First-principles data

crystal & space group & case & functional & remark & result \\
\hline
Hf₃Ni₂Cu & P4/mmm & - & LAK & - & average DOS within approximately ±0.2 eV of the Fermi level 0.910 states/eV per atom \\
MnFe₃ & Pm-3m & - & r²SCAN & - & average DOS within approximately ±0.2 eV of the Fermi level 0.631 states/eV per atom; mean magnitude of the group velocity on the Fermi surface 4.196 10⁵ m/s; DOS spin polarization near EF -53.33 %; largest local magnetic moment (spin contribution) 3.615 μ_B \\
HfNi₃ & Pm-3m & lattice parameters set to HfIr₃ values & SOGGA & doubtful: the average over energy may be far from the value at the Fermi level itself, and can even change the other way & average DOS within approximately ±0.2 eV of the Fermi level 0.585 states/eV per atom \\
Ni₂AuGa & P4/mmm & +2.4% (001) biaxial strain & r2SCAN+rVV10 & - & average DOS within approximately ±0.2 eV of the Fermi level 0.360 states/eV per atom; mean magnitude of the group velocity on the Fermi surface 2.852 10⁵ m/s; strain energy 7.518 meV atom⁻¹; average in-plane stress (σxx + σyy)/2 (tensile > 0) 3.678 GPa \\